Computed values

## zero-dimensional perovskite tetracesium lead hexabromide, indium on the lead site (In<sub>Pb</sub>), 1 in 4
HSE06 results
cell parameter a: 13.95 Å
unit cell dimension c: 17.45 Å
average of the 6 shortest interatomic distances from the doping site: 2.952 Å
volume change per atom: -0.554 %

## Ta2CN (Cmc21), (110) surface, 8.2 Å film
HSE06 results
remark: doubtful: it includes the strain energy of another functional's geometry
surface energy per unit area: 2.9 J/m^2

## Co<sub>5</sub>Fe<sub>3</sub> (I4/mmm)
optB86b-vdW+SOC results
magnetization M: 1.9 Bohr magnetons per atom

## NbS<sub>6</sub>V<sub>2</sub> (Cm)
r2SCAN+D3(BJ) results
bulk modulus B<sub>0</sub>: 49 GPa